DFT results

DFT-HSE06 run on amorphous indium gallium oxide (In:Ga = 2:1 in atomic ratio) with interstitial hydrogen, mean of 7 sites, metal coordination of the hydroxyl O: 1 In + 2 Ga (remark: a learned potential made the glass; not checked against measurements) finished: lowest one-hop O–O proton transfer barrier, q = +1 = 0.67 eV
LAK on r2SCAN geometries run on amorphous In-Zn mixed oxide with a molar In-to-Zn ratio of 1:1, O atom (bonded to 2 In and 2 Zn; 3.46 Å from the defect) at interstitial H (charge +1; as a hydroxyl; nearest metals Zn at 2.5 Å, Zn at 2.5 Å, In at 2.8 Å, In at 2.9 Å and In at 3.1 Å) (remark: such values missed their lab check; a learned potential made the glass) finished: ¹⁷O quadrupole coupling constant (C_Q) = 2.16 MHz
transition-state theory on ωB97M-V//r2SCAN+rVV10 run on amorphous Al₂O₃ with 7.2 OH/nm², bis(tert-butylimido)bis(dimethylamido)molybdenum adsorbed on a full inhibitor layer of ethanol (bound by EtOH + OH* → C2H5O* + H2O; 5.4 per nm²), in-plane cell area 1.11 nm² (remark: not checked against measurements; crowded by its periodic images; one patch of a glass that a learned potential made; the slab has a lower form; with estimated vibrations) finished: Arrhenius E_a for molecular desorption at 250 °C = 0.85 eV, log10 of the first-order rate constant for molecular desorption in s⁻¹ at 150 °C = 9.6, log10 of the first-order rate constant for molecular desorption in s⁻¹ at 250 °C = 11.5, log10 of the first-order rate constant for molecular desorption in s⁻¹ at 350 °C = 12.8
rev-vdW-DF2 run on hydroxylated (-111) surface of monoclinic HfO₂ with 2.3 terminal OH/nm² and 2.3 bridging OH/nm², band of the O-H stretch of hydrogen-bonded OH bonded to two Hf (the lower in wavenumber of 2 such; one mode per cell) at the reacting site before the step (O)2HfCl2* + H2O → (O)2HfCl(OH)* + HCl (earlier: HfCl4 binds at O-H and loses Cl as HCl, then the grafted group loses Cl as HCl to another O-H), 1.3 nm² per periodic cell finished: mean internuclear distance r of the bonds taking part in the stretch = 1.007 Å
RPBE on rescaled rev-vdW-DF2 geometries run on P-substituted tetragonal WSi₂(112) (Si-terminated, one Si → P, site depth 4.4 Å) (remark: the same calculation in rev-vdW-DF2 missed its lab check on pure metals) finished: substitutional incorporation energy (P source: gaseous PH₃ minus 3/2 H₂, Si sink: crystalline Si) = 0.24 eV
r2SCAN+rVV10 run on Mo (110), bare, inhibitor layer of trimethoxy(propyl)silane (bound by Si(nPr)(OMe)3 → SiC5H13O2* + CH2O* + ½ H2), A = 1.54 nm², θ = 0.7 molecules nm⁻² (remark: the first product reacted further) finished: mean silicon-molybdenum bond length to the surface = 2.51 Å, mean oxygen-molybdenum bond length to the surface = 2.22 Å, average Bader charge on each molecule's largest adsorbed fragment = -0.41 e, supercell dipole moment change from the uninhibited surface, positive when the positive end points to the vacuum = 0.81 e Å
r2SCAN + one-dimensional multiphonon theory with HSE06 coupling run on β-Ga2O3 (C2/m), C on O's site, on the O site with 3 Ga neighbours at a mean 1.87 Å, net spin 1 μB at charge +1 and 0 μB at charge 0 (remark: one charge is never the lowest (negative U); the host also self-traps holes; depends on where the coupling is taken; such values missed their lab check badly, and real capture can be far faster) finished: hole trapping cross-section at 300 K, direct multiphonon mechanism, trap charge 0 before capture = 1.7e-15 cm²
LAK on r2SCAN geometries run on bulk Ge (Fd-3m) containing Bi_Ge defects at a site fraction of 1.56% (6.8×10²⁰ cm⁻³), neutral dopants on a regular lattice, r2SCAN cell of the dopant-free crystal, SOC off, L valley used for the CBM (remark: not checked against measurements) finished: penetration of the Fermi level into the rigid conduction band of the undoped host filled with as many electrons = 0.374 eV, D(E_F) for rigid bands of the pure host at matched electron density = 4.8e+21 per eV per cm³
LAK run on CaPtCd (Pnma), r2SCAN structure, axes b < a < c finished: Fermi velocity averaged over the Fermi surface = 7.29 ×10⁵ m/s
optB88-vdW//r2SCAN+rVV10 run on amorphous SiO₂ with 4.1 OH/nm², reaction O-H* + Hf(NMe2)4 → O-Hf(NMe2)3* + HNMe2 (Hf(NMe2)4 = tetrakis(dimethylamido)hafnium) at a full inhibitor layer of butyl(dimethylamino)dimethylsilane (bound by SiMe2(nBu)(NMe2) + H* → SiC6H15* + C2H7N; 2.1 per nm²), less one molecule per cell,, in-plane cell area 1.45 nm² (remark: not checked against measurements; from a constrained structure, not a true saddle; one patch of a glass that a learned potential made; the slab has a lower form) finished: ΔE‡ relative to the separated reactants = -1.33 eV, energy barrier with respect to the adsorbed state = 0.11 eV
LAK ΔSCF on r2SCAN geometries run on amorphous In-Zn mixed oxide with a molar In-to-Zn ratio of 1:5, O atom (neighbours Zn at 1.95 Å (which has 4 O), Zn at 2.03 Å (4 O), Zn at 2.07 Å (4 O), In at 2.14 Å (4 O); 2.54 Å from the defect) at an O vacancy holding one H (charge +1; as H on metal; the missing O was bonded to 1 In and 4 Zn; nearest metals Zn at 1.8 Å, Zn at 2.2 Å, In at 2.2 Å, Zn at 2.6 Å and Zn at 2.7 Å) (remark: not checked against measurements; a learned potential made the glass; without the cell's charged background, about 0.2 eV higher per unit of positive charge) finished: ΔE_B(O 1s) with respect to the pristine-film O average = 0.19 eV
B2GP-PLYP-D3(BJ)//ωB97X-D3(BJ) run on gas-phase dissociation Ga(OEt) → Ga + OEt (remark: not checked against measurements; a structure keeps a stray imaginary mode) finished: bond dissociation energy D_0 = 4.14 eV
r2SCAN ΔSCF run on a-In–Ga–Zn–O with cation ratio In:Ga:Zn = 4:1:1, O atom (of a hydroxyl; neighbours Zn at 2.10 Å (which has 4 O), In at 2.17 Å (5 O), In at 2.27 Å (5 O); H at 1.012 Å; 1.01 Å from the defect) at an O vacancy holding two H (charge +2; as one H on metal and a hydroxyl; the missing O was bonded to 3 In and 1 Zn; nearest metals Zn at 1.9 Å, In at 2.1 Å, In at 2.2 Å, In at 2.4 Å and In at 3.6 Å) (remark: a learned potential made the glass; without the cell's charged background, about 0.2 eV higher per unit of positive charge) finished: ΔE_B(O 1s) with respect to the pristine-film O average = 1.28 eV
optB88-vdW//rev-vdW-DF2 run on RhH(PF₃)₄(g) + 9/2 O₃(g) = Rh(s) + 4 POF₃(g) + 9/2 O₂(g) + 1/2 H₂O(g) (remark: this method missed its lab check, putting depositions too far uphill) finished: E_elec(products) − E_elec(reactants) = -16.54 eV, Δ_rG at 200 °C, p_i = 1 bar for every gas = -18.66 eV, Δ_rG at 300 °C, p_i = 1 bar for every gas = -19.12 eV, Δ_rG at 400 °C, p_i = 1 bar for every gas = -19.56 eV
DFT-HSE06 run on InGaZnO₄ (P2/m, #10), defect pair of an O self-interstitial and a Mg dopant on a Zn site, Ga and Zn ordered in rows, charge +1, spin 1/2, about Cs symmetry, nucleus: O with 1 O at 1.33 Å, 1 Mg at 2.12 Å and 1 In at 2.23 Å, part of the defect and with the most spin, mean of 2 alike finished: smallest-magnitude principal value of the ¹⁷O hyperfine tensor = 41.0 MHz, oxygen-17 hyperfine interaction tensor eigenvalue with the middle absolute value = 44.6 MHz, ¹⁷O principal hyperfine coupling constant (largest in magnitude) = -208 MHz, core correction A_1c to the ¹⁷O Fermi-contact hyperfine coupling = 68.8 MHz
transition-state theory on r2SCAN+rVV10 run on Ru (0001), bare, reaction HfCpCl3 → C5H4Cl3Hf* + H* (by C-H scission; HfCpCl3 = trichloro(cyclopentadienyl)hafnium) at a full inhibitor layer of acetic acid (bound by AcOH → C2H3O2* + ½ H2; 7.6 per nm²), surface cell area 1.57 nm², p = 10 Pa (remark: not checked against measurements; a surface atom is drawn up, over an unknown barrier; from a constrained structure, not a true saddle; the inhibitors move aside, over an unknown barrier; with estimated vibrations) finished: log10 of the prefactor of the reaction from the adsorbed state in s⁻¹ at 250 °C = 12.0, log10 of the rate constant from the adsorbed state in s⁻¹ at 250 °C = -49.3